DFT results

[LAK] In₂Ga₃Al₃N₈ (Pm, #6), Pm-type order, 67% pairs of dissimilar atoms (remark: doubtful: it includes the strain energy of another functional's geometry): energy relative to the Pm ordering with 60% unlike pairs = -0.897 meV per atom